otherwise H-covered Si(001) with a (2×1) reconstruction, reaction PH2* + H* → PH* + H2(g) (elimination from an adsorbed fragment; the group's H leaves with the other site's H, and its P atom bonds to that site) at the two atoms of one dimer (Si-PH2 and Si-H), 2.36 nm² cell | transition-state theory on rev-vdW-DF2//r²SCAN+rVV10 (remark: not checked against measurements; a spin crossing wasn't calculated) | log10 of the rate constant of crossing the barrier in s⁻¹ (400 °C): -2.4 | log10 of the rate constant of crossing the barrier in s⁻¹ (600 °C): 1.5 | log10 of the rate constant of crossing the barrier in s⁻¹ (800 °C): 3.9 | log10 of the rate constant of crossing the barrier in s⁻¹ (1000 °C): 5.6
silanol-terminated SiO$_{2}$(101) in the α-cristobalite structure, α$_{OH}$ = 4.9 OH/nm² (single silanols only), reaction O-SiMe3* + N2O → O-SiMe2(OMe)* + N2 (oxidant's insertion; following O-H* + SiMe3(NMe2) → O-SiMe3* + HNMe2; the grafted Si is bonded to one O of the surface), 1.63 nm² cell | transition-state theory on r²SCAN+rVV10 (remark: not checked against measurements) | log10 of the rate constant of crossing the barrier in s⁻¹ (from the adsorbed state, 300 °C): -11.1 | log10 of the rate constant of crossing the barrier in s⁻¹ (from the adsorbed state, 400 °C): -7.6
otherwise bare Si(001)-(2×1), reaction H* + H* → H2(g) (recombinative desorption) at the two atoms of one dimer (Ge-H and Ge-H), 2.36 nm² cell | transition-state theory on HSE06-D3(BJ)//r²SCAN+rVV10 (remark: r2SCAN+rVV10 missed its lab check on barriers; a higher saddle may lie on the way; other bonds change too; the surface rearranged as it relaxed) | log10 of the rate constant of crossing the barrier in s⁻¹ (400 °C): -1.0 | log10 of the rate constant of crossing the barrier in s⁻¹ (600 °C): 2.4 | log10 of the rate constant of crossing the barrier in s⁻¹ (800 °C): 4.5 | log10 of the rate constant of crossing the barrier in s⁻¹ (1000 °C): 6.0